Calculated properties

Q: What does LAK ΔSCF on r2SCAN geometries give for an O atom (of a hydroxyl; neighbours Ga at 1.87 Å (which has 5 O), In at 2.10 Å (6 O); H at 0.995 Å; 1.0 Å from the defect) at interstitial H (charge +1; as a hydroxyl; nearest metals Ga at 2.3 Å, In at 2.6 Å, Ga at 2.6 Å, Zn at 2.7 Å and Ga at 2.9 Å) in amorphous InGaZnO4 (remark: a learned potential made the glass; without the cell's charged background, about 0.2 eV higher per unit of positive charge)?
A: The core-level O 1s binding-energy shift (relative to its element's mean in the defect-free film) is 1.66 eV.